According to r2SCAN meta-GGA, MgIn11 [P4/mmm] (remark: elastically unstable) has a density ρ of 6.95 g cm⁻³.
As measured, BaFeO3 (perovskite type) has a density of 6.303 g/cm³ (X-ray cell volume). According to r²SCAN+U, 6H-BaFeO3 [#194] has a density ρ of 6.24 g cm⁻³.
At the r2SCAN meta-GGA level, Pt2TiGa [I4/mmm] shows a density ρ of 14.1 g cm⁻³.
At the r²SCAN+rVV10 level, Tl3BiCl6 [#84] shows a density ρ of 5.92 g cm⁻³.
In experiments on Sr2SiO4 (Pnma), the density is 4.5 g/cm³ (orthorhombic, 298 K). According to r2SCAN meta-GGA, α'-Sr2SiO4 has a density ρ of 4.56 g cm⁻³.
According to r2SCAN meta-GGA, Mg3AuSn [#51] has a density ρ of 5.97 g cm⁻³.
At the r2SCAN meta-GGA level, Mg2Cu6Sb5 [#139] shows a density ρ of 6.19 g cm⁻³.
According to r2SCAN meta-GGA, Ba4Ti3O10 [I4/mmm] has a density ρ of 6.03 g cm⁻³.
According to r2SCAN meta-GGA, La2YB10O19 [#5] has a density ρ of 3.88 g cm⁻³.
According to r2SCAN meta-GGA, Sr2Pd3ZnSb4 [#115] has a density ρ of 7.34 g cm⁻³.
At the r2SCAN meta-GGA level, WCr4Pt [F-43m] shows a density ρ of 12.8 g cm⁻³.
At the r2SCAN meta-GGA level, LaAuZnAs2 [P3m1] (remark: elastically unstable) shows a density ρ of 8.03 g cm⁻³.
At the r2SCAN meta-GGA level, Ba2PtZn3Sn4 [#115] shows a density ρ of 7.49 g cm⁻³.
At the r2SCAN meta-GGA level, MgFeAl9 [#194] (remark: elastically unstable) shows a density ρ of 2.84 g cm⁻³.
According to r2SCAN meta-GGA, AgCuSO4 [#82] has a density ρ of 4.76 g cm⁻³.
At the r2SCAN meta-GGA level, GaMo4Te4Se4 [#216] shows a density ρ of 6.86 g cm⁻³.
In experiments on RbFeS2 (C2/c), the density is 3.21 g/cm³ (X-ray density, X-ray diffraction). At the r²SCAN+rVV10 level, RbFeS2 [#71] shows a density ρ of 3.29 g cm⁻³.
At the r²SCAN+rVV10 level, Ca8P5 [Amm2] shows a density ρ of 2.40 g cm⁻³.
At the r²SCAN+U level, cubic double perovskite La2CoFeO6 shows a density ρ of 7.12 g cm⁻³.
According to r²SCAN+U, Sr6CoRu2O12 [#12] has a density ρ of 5.62 g cm⁻³.
At the r2SCAN meta-GGA level, Ca3Pd8Ga [#160] shows a density ρ of 7.84 g cm⁻³.
At the r²SCAN+rVV10 level, Ba2Ni2Cu [#166] shows a density ρ of 5.46 g cm⁻³.
According to r2SCAN meta-GGA, CeRhAl4Si2 [#123] has a density ρ of 4.74 g cm⁻³.
At the r2SCAN meta-GGA level, Nb2Co3Pt2 [#12] shows a density ρ of 12.8 g cm⁻³.
According to r²SCAN+U, Sr3CaMn2Ti2O12 [#35] has a density ρ of 5.14 g cm⁻³.
According to r²SCAN+rVV10, C3H9In [R-3] has a density ρ of 1.85 g cm⁻³.
At the r2SCAN meta-GGA level, Mg4RhPd2Ag [#166] (remark: elastically unstable) shows a density ρ of 6.79 g cm⁻³.
According to r²SCAN+rVV10, C4H6HgN8 [#88] has a density ρ of 3.00 g cm⁻³.
At the r2SCAN meta-GGA level, Ba3YPd2O9 [#194] shows a density ρ of 6.46 g cm⁻³.
According to r²SCAN+U, Sr4Cr3O9 [#1] has a density ρ of 5.16 g cm⁻³.
At the r2SCAN meta-GGA level, AgBiF5 [#15] shows a density ρ of 5.41 g cm⁻³.
According to r2SCAN meta-GGA, CePdP [#194] has a density ρ of 7.51 g cm⁻³.